Computed values

OH-terminated amorphous HfO2 (6.7 OH nm⁻²), HfCl4 adsorbed on a full inhibitor layer of butanethiol (bound by BuSH + OH* → C4H9S* + H2O; 3.3 per nm²), less one molecule per cell,, in-plane cell area 1.19 nm²; transition-state theory on HSE06-D3(BJ)//r2SCAN+rVV10 (remark: not checked against measurements; one patch of a glass that a learned potential made; with estimated vibrations); Arrhenius activation energy of molecular desorption (250 °C) 1.92 eV; log10 of the rate constant of molecular desorption in s⁻¹ (150 °C) -5.8; log10 of the rate constant of molecular desorption in s⁻¹ (250 °C) -1.4; log10 of the rate constant of molecular desorption in s⁻¹ (350 °C) 1.6
amorphous Si3N4 with 4.3×10¹⁴ cm⁻² NH2 and 4.3×10¹⁴ cm⁻² NH, WCl5 adsorbed, in-plane cell area 1.16 nm²; transition-state theory on HSE06-D3(BJ)//r2SCAN+rVV10 (remark: not checked against measurements; includes a surface proton's move; one patch of a glass that a learned potential made; the slab has a lower form); Arrhenius activation energy of molecular desorption (250 °C) 2.52 eV; log10 of the rate constant of molecular desorption in s⁻¹ (150 °C) -11.2; log10 of the rate constant of molecular desorption in s⁻¹ (250 °C) -5.4; log10 of the rate constant of molecular desorption in s⁻¹ (350 °C) -1.6; log10 of the rate constant of molecular desorption in s⁻¹ (450 °C) 1.2
OH-terminated amorphous SiO2 (4.1 OH nm⁻²), MoO2Cl2 adsorbed on a full inhibitor layer of benzotriazole (bound by benzotriazole + OH* → C6H4N3* + H2O; 2.1 per nm²), in-plane cell area 1.45 nm²; transition-state theory on r2SCAN+rVV10 (remark: not checked against measurements; one patch of a glass that a learned potential made; the slab has a lower form; with estimated vibrations); Arrhenius activation energy of molecular desorption (400 °C) 1.12 eV; log10 of the prefactor of molecular desorption in s⁻¹ (400 °C) 17.3; log10 of the rate constant of molecular desorption in s⁻¹ (250 °C) 6.5; log10 of the rate constant of molecular desorption in s⁻¹ (400 °C) 8.9; log10 of the rate constant of molecular desorption in s⁻¹ (550 °C) 10.4
amorphous Al2O3 with 7.2 F per nm², MoOCl4 adsorbed, 1.11 nm² cell; transition-state theory on HSE06-D3(BJ)//r2SCAN+rVV10 (remark: not checked against measurements; includes a rearrangement of the surface; one patch of a glass that a learned potential made; the slab has a lower form); Arrhenius activation energy of molecular desorption (250 °C) 1.24 eV; log10 of the rate constant of molecular desorption in s⁻¹ (150 °C) 2.5; log10 of the rate constant of molecular desorption in s⁻¹ (250 °C) 5.3; log10 of the rate constant of molecular desorption in s⁻¹ (350 °C) 7.2; log10 of the rate constant of molecular desorption in s⁻¹ (450 °C) 8.6
clean Cu(111), phenylphosphonic acid adsorbed, in-plane cell area 0.88 nm²; transition-state theory on optB88-vdW//r2SCAN+rVV10 (remark: not checked against measurements); Arrhenius activation energy of molecular desorption (250 °C) 1.16 eV; log10 of the rate constant of molecular desorption in s⁻¹ (150 °C) 4.1; log10 of the rate constant of molecular desorption in s⁻¹ (250 °C) 6.8; log10 of the rate constant of molecular desorption in s⁻¹ (350 °C) 8.6; log10 of the rate constant of molecular desorption in s⁻¹ (450 °C) 9.8
clean W(110), (cyclopentadienyl)tris(dimethylamido)hafnium adsorbed on a full inhibitor layer of trichloro(propyl)silane (bound by Si(nPr)Cl3 → SiC3H7* + 3 Cl*; 1.3 per nm²), less one molecule per cell,, in-plane cell area 1.48 nm²; transition-state theory on r2SCAN+rVV10 (remark: not checked against measurements; the inhibitors move aside, over an unknown barrier; with estimated vibrations); Arrhenius activation energy of molecular desorption (250 °C) 3.33 eV; log10 of the prefactor of molecular desorption in s⁻¹ (250 °C) 24.0; log10 of the rate constant of molecular desorption in s⁻¹ (150 °C) -15.7; log10 of the rate constant of molecular desorption in s⁻¹ (250 °C) -8.1; log10 of the rate constant of molecular desorption in s⁻¹ (350 °C) -3.0
hydroxylated monoclinic ZrO2(-111), with 4.5 bridging OH per nm², HfCl4 adsorbed on a full inhibitor layer of aniline (bound by aniline + OH* → C6H6N* + H2O; 2.3 per nm²), less one molecule per cell,, 1.33 nm² cell; transition-state theory on HSE06-D3(BJ)//r2SCAN+rVV10 (remark: not checked against measurements; with estimated vibrations); Arrhenius activation energy of molecular desorption (250 °C) 3.17 eV; log10 of the rate constant of molecular desorption in s⁻¹ (150 °C) -20.5; log10 of the rate constant of molecular desorption in s⁻¹ (250 °C) -13.2; log10 of the rate constant of molecular desorption in s⁻¹ (350 °C) -8.4
bare TiN(100), MoOCl4 adsorbed, 1.16 nm² cell; transition-state theory on optB88-vdW//r2SCAN+rVV10 (remark: not checked against measurements; the adsorbed molecule has a nearly broken bond); Arrhenius activation energy of molecular desorption (250 °C) 5.21 eV; log10 of the rate constant of molecular desorption in s⁻¹ (150 °C) -43.6; log10 of the rate constant of molecular desorption in s⁻¹ (250 °C) -31.7; log10 of the rate constant of molecular desorption in s⁻¹ (350 °C) -23.7; log10 of the rate constant of molecular desorption in s⁻¹ (450 °C) -17.9
clean Ru(0001), methoxo(methyl)bis(methylcyclopentadienyl)hafnium adsorbed on a full inhibitor layer of acetylacetone (enol) (bound by Hacac → C5H7O2* + ½ H2; 2.5 per nm²), less one molecule per cell,, in-plane cell area 1.57 nm²; transition-state theory on rev-vdW-DF2//r2SCAN+rVV10 (remark: not checked against measurements; with estimated vibrations); Arrhenius activation energy of molecular desorption (250 °C) 0.86 eV; log10 of the rate constant of molecular desorption in s⁻¹ (150 °C) 8.4; log10 of the rate constant of molecular desorption in s⁻¹ (250 °C) 10.4; log10 of the rate constant of molecular desorption in s⁻¹ (350 °C) 11.8
clean Mo(110), bis(cyclopentadienyl)dihydridomolybdenum adsorbed on a full inhibitor layer of (dimethylamino)trimethylsilane (bound by SiMe3(NMe2) → SiC5H14N* + ½ H2; 2.0 per nm²), in-plane cell area 1.54 nm²; transition-state theory on optB88-vdW//r2SCAN+rVV10 (remark: not checked against measurements; it binds more strongly between the inhibitors; rates may be too high at low temperature; with estimated vibrations); Arrhenius activation energy of molecular desorption (250 °C) 0.66 eV; log10 of the rate constant of molecular desorption in s⁻¹ (150 °C) 9.2; log10 of the rate constant of molecular desorption in s⁻¹ (250 °C) 10.7; log10 of the rate constant of molecular desorption in s⁻¹ (350 °C) 11.7